Simulation summary

Ca4MgNi3Si8O24 [C2] was studied in r2SCAN+U, where its elastic constant (C11) equals 221 GPa, its elastic constant (C12) equals 85.3 GPa, its elastic constant (C13) equals 68.5 GPa, its elastic constant (C22) equals 187 GPa, its elastic constant (C23) equals 69.9 GPa and its elastic constant (C33) equals 284 GPa.

Within r²SCAN, intermetallic LaYPt₂ [Amm2] is found to have a reflectance (450 nm) of 47 %, a reflectance (550 nm) of 44 %, a reflectance (633 nm) of 37 % and a reflectance (650 nm) of 36 %.

Cr₂CoC (chromium cobalt carbide) [Pnma] was studied in r²SCAN, where its elastic constant (C11) equals 330 GPa, its elastic constant (C12) equals 121 GPa, its elastic constant (C13) equals 120 GPa, its elastic constant (C22) equals 319 GPa, its elastic constant (C23) equals 63.0 GPa and its elastic constant (C33) equals 325 GPa.

Within r²SCAN, B₂EuF₈ [C2/m] is found to have a volume of 12 Å³ per atom.

Within r2SCAN+U+rVV10, RbTlCuBr₄ (rubidium thallium copper bromide) [P2₁] is found to have an electrons per atom (filled shells, Rb 4p) of 6.0, a band centre from the valence band top (filled shells, Rb 4p) of -9.45 eV, an electrons per atom (filled shells, Tl 6s) of 2.0, a band centre from the valence band top (filled shells, Tl 6s) of -3.49 eV, an electrons per atom (filled shells, Tl 6p) of 0.8 and an electrons per atom (filled shells, Cu 3d) of 9.5.

Within r²SCAN, intermetallic Cu₄Au [I4/m] is found to have a resistivity times mean free path along worst axis of 8.82 ×10⁻¹⁶ Ω m².

RbLiMo₃O₁₀ (rubidium lithium molybdenum oxide) [Pnma] was studied in r²SCAN, where its nearest neighbours (Mo–O) equals 1.70 Å, its nearest neighbours (Li–O) equals 1.90 Å and its nearest neighbours (Rb–O) equals 2.95 Å.

Within r²SCAN, Zr2Pt9Zn [P4/mmm] is found to have an absorption of a small sphere in water (400 to 700 nm) of 8.2 μm²/μm³ and an absorption of a small sphere in water (700 to 1350 nm) of 2.7 μm²/μm³.